At the r²SCAN+rVV10 level, C44H30N4 [P-1] shows a formation energy of 0.05 eV per atom.
At the r2SCAN level, Mo<sub>3</sub>NNi<sub>2</sub> [P4<sub>1</sub>32, no. 213] shows a formation energy of -0.27 eV per atom.
At the r2SCAN level, PdTi<sub>5</sub> [P4/mmm, no. 123] shows a formation energy of -0.17 eV per atom.
According to r2SCAN, GeNa<sub>2</sub>S<sub>4</sub>Th [P2/m, no. 10] has a formation energy of -1.44 eV per atom.
According to r2SCAN, CuPd<sub>3</sub>Sr<sub>2</sub> [P6<sub>3</sub>/mmc, no. 194] has a formation energy of -0.51 eV per atom.
At the r²SCAN+rVV10 level, In2UTe3 [C2/m] shows a formation energy of -0.59 eV per atom.
At the r²SCAN+rVV10 level, Cl<sub>8</sub>Cs<sub>4</sub>NaRb<sub>3</sub> [R-3m, no. 166] shows a formation energy of -2.24 eV per atom.
According to r²SCAN+U, CaCoO<sub>7</sub>P<sub>2</sub> [P2<sub>1</sub>/c, no. 14] has a formation energy of -2.62 eV per atom.
According to r2SCAN, CrSiZr [P4/nmm, no. 129] has a formation energy of -0.66 eV per atom.
According to r2SCAN, Ca6Pd2In [Immm] has a formation energy of -0.50 eV per atom.
At the r2SCAN level, Ca<sub>4</sub>In<sub>2</sub>Zn [R-3m, no. 166] shows a formation energy of -0.37 eV per atom.
According to r²SCAN+rVV10, Cl<sub>2</sub>CuFr [Cmcm, no. 63] has a formation energy of -1.45 eV per atom.
At the r2SCAN level, NbNiPZr [P2<sub>1</sub>/m, no. 11] shows a formation energy of -0.92 eV per atom.
At the r2SCAN level, PdPt [I41/amd] shows a formation energy of -0.03 eV per atom.
According to r2SCAN, Mg2CuAuSb2 [Pm, no. 6] has a formation energy of -0.41 eV per atom.
At the r2SCAN level, B<sub>2</sub>GaMn<sub>2</sub> [Cmmm, no. 65] shows a formation energy of -0.29 eV per atom.
According to r2SCAN, La<sub>2</sub>NiRh<sub>2</sub>ScSn<sub>3</sub> [Amm2, no. 38] has a formation energy of -0.79 eV per atom.
At the r2SCAN level, Ca<sub>2</sub>Ni<sub>2</sub>Si [C2/c, no. 15] shows a formation energy of -0.42 eV per atom.
At the r2SCAN level, HoNiP [P6<sub>3</sub>/mmc, no. 194] shows a formation energy of -1.35 eV per atom.
According to r²SCAN+rVV10, KSe<sub>3</sub>Si [P-1, no. 2] has a formation energy of -0.82 eV per atom.
At the r²SCAN+rVV10 level, Ga<sub>2</sub>I<sub>6</sub>NaTl<sub>3</sub> [C2/m, no. 12] shows a formation energy of -0.68 eV per atom.
According to r2SCAN, CrGeMo<sub>2</sub> [P4<sub>2</sub>/mmc, no. 131] has a formation energy of -0.07 eV per atom.
At the r²SCAN+U level, Cl<sub>2</sub>Cu<sub>5</sub>O<sub>12</sub>Se<sub>4</sub> [P2<sub>1</sub>/c, no. 14] shows a formation energy of -0.87 eV per atom.
At the r2SCAN level, AlNi<sub>9</sub>Sn<sub>2</sub> [P4/mmm, no. 123] shows a formation energy of -0.22 eV per atom.